tetragonal La₃ScSn₁₂ in P4/mmm, neutral tin-site vacancy (V(Sn)) (site 5 of 5), 32-atom supercell, referenced to the pure elements | r²SCAN | E_f: 0.3 eV
trigonal ordered Zr₀.₂₅Ti₀.₇₅Pd₃ in P-3m1 | HISS | mean density of states in a window of roughly ±0.4 eV centred on EF: 0.228 states/eV per atom | ΔE_mix vs. P63/mmc TiPd₃ and P63/mmc ZrPd₃: 8.679 meV atom⁻¹
Co2NiAl3 in P4/mmm, (110) surface, 8.0 Å film | r²SCAN | work function Φ: 4.9 eV
hexagonal Ba₃In₅ in P6₃/mmc, gallium-on-indium substitution (Ga(In)) (3-fold site), 1-in-20 replacement | r²SCAN | mean density of states in a window of roughly ±0.4 eV centred on EF: 0.484 states/eV per atom